DFT results

With r2SCAN, we obtain for V5Mo3 (space group Cmmm) an absorptive part of the interband relative permittivity at 3 eV of 23 and an absorptive part of the interband relative permittivity at 5 eV of 13. With r2SCAN, we obtain for KPbB5O9 (space group P21/c) a Pugh's ratio B/G of 1.25, a longitudinal acoustic velocity of 4.01 km/s, a shear wave velocity of 2.50 km/s, an average speed of sound of 2.75 km/s, a ΘD of 356 K and a theoretical minimum κL of 0.95 W/(m·K). With HSE06, we obtain for La2EuB10O19 (space group C2) a calculated smallest valence-to-conduction band separation at the same k-point of 2.97 eV. With r2SCAN+rVV10, we obtain for La6 Sc1 Te8 (space group #148) an average Bader charge of La of 1.51 e, an average Bader charge of Sc of 1.47 e and an average Bader charge of Te of -1.32 e. Calculations on Cl4 In1 K1 Zn1 (space group #11) with r2SCAN+rVV10 yield a shortest Zn–Cl distance of 2.23 Å, a shortest K–Cl distance of 3.09 Å and a shortest In–Cl distance of 3.10 Å. With r2SCAN+rVV10, we obtain for Cl6 In2 Tl1 Y1 (space group #14) a distance to the convex hull of 37 meV per atom, an atomization energy per atom of 3.71 eV per atom, a density of 4.06 g cm⁻³ and a formation energy per atom including spin-orbit coupling of -1.699 eV per atom. Calculations on Ra2 S1 Se1 (space group #166) with r2SCAN+rVV10 yield an average Bader charge of Ra of 1.48 e, an average Bader charge of Se of -1.47 e and an average Bader charge of S of -1.50 e. Calculations on Na1 Ni1 Np1 S3 (space group #63) with HSE06 yield a calculated band gap Eg of 1.4 eV. Calculations on Ba3CeTiS6 (space group R-3c) with r2SCAN+rVV10 yield a spontaneous magnetization of 0.040 T. With r2SCAN, we obtain for Pd8AuAl2 (space group C2/m) a formation energy per atom of -0.5 eV per atom. Calculations on La2RhAgC (space group P4/mmm) with r2SCAN yield a worst-axis resistivity scaling figure of merit ρ0 × λ of 21.2 ×10⁻¹⁶ Ω m². With r2SCAN+U, we obtain for As2 Fe1 In1 O8 (space group #119) a distance to the convex hull of 75 meV per atom and a density of 5.42 g cm⁻³.